First-principles data

compound	system	theory	average bond length of Zn in the domain interior [angstrom]	Zn mean bond length (domain wall) [angstrom]	avg. Zn bond length, DW migration TS [angstrom]
180° domain boundary on (10-10) in wurtzite ZnO	zigzag IDB*	r2SCAN+rVV10	1.967	1.965	1.959